Calculated properties

| compound | space group | system | method | E<sub>vac</sub> − E<sub>F</sub> [eV] |
|---|---|---|---|---|
| ZrBi | P4/nmm | (001) surface, 12.6 Å film | LDA | 4.61 |